Compound  Symmetry  Theory  Volume [Å³/atom]
intermetallic LaFe2Al10  Cmcm  r2SCAN  16